Calculated properties

r2SCAN gives La2NiSiS6 (P4/mmm) a volume per atom of 19 Å^3/atom.
PET-OMat-S (machine-learned potential) gives Sc3Al2N5 (Immm) (-1% biaxial strain parallel to (001)) a volume per atom of 10 Å^3/atom.
optB86b-vdW gives FeCoNi2 (Pmm2) a D(E) averaged from about 0.2 eV below to about 0.2 eV above EF of 0.761 states/eV per atom, a spin polarisation near the Fermi level of -59.28 % and a largest local magnetic moment (spin contribution) of 2.773 μB.
LDA predicts that Mg3Al2N4 (C2/c) (ε_[100] = +1.2%, uniaxial) has an electron band mass of 0.28 mₑ.
RPBE predicts that Ga2NAs (P3m1) has a volume per atom of 18 Å^3/atom.
PBEsol gives AuAlTe2 (P3m1) (-1.2% biaxial strain in the (0001) plane) a volume per atom of 30 Å^3/atom.
PBE+D3(BJ) predicts that 2H-WSe2 (P63/mmc) (+3% biaxial strain in the (0001) plane) has an E_strain of 24.09 meV/atom and a mean in-plane stress (negative in compression) of 6.243 GPa.
PBEsol predicts that CsBSe3 (P21/c) (ε_[010] = -2%, uniaxial) has a longest Cs–X distance (X = first-shell neighbor) of 4.000 Å and a ⟨ε⊥⟩ of 0.691 %.
PBE+D3(BJ) predicts that Ga4TeSe2S (P3m1) (P3m1 order with 12% unlike pairs) has a heat of formation of -0.5 eV atom⁻¹.
PBEsol predicts that InCuO (Aem2) (-0.5% uniaxial strain along [100]) has a volume per atom of 16 Å^3/atom.
r2SCAN gives CrMoO6 (Amm2) (at 6 GPa) (remark: doubtful) an electron band mass of 0.88 mₑ.
MACE-MPA-0+D3(BJ) (machine-learned potential) gives InGaSSe (P3m1) (+1.2% biaxial strain parallel to (0001)) a volume per atom of 26 Å^3/atom.
r2SCAN predicts that Ca3GeS (Imma) (ε_[010] = -4.5%, uniaxial) has a longest Ca–X distance (X = first-shell neighbor) of 2.904 Å and a ⟨ε⊥⟩ of 0.949 %.
r2SCAN predicts that MoGeSi (P4mm) has a D(E) averaged from about 0.4 eV below to about 0.4 eV above EF of 0.128 states/eV per atom.
r2SCAN predicts that cubic perovskite CaNbO3 has a volume per atom of 13 Å^3/atom.
PET-OMAD-S (machine-learned potential) predicts that CoNiCuAl3 (Cmcm) (under 6 GPa) has a volume per atom of 12 Å^3/atom.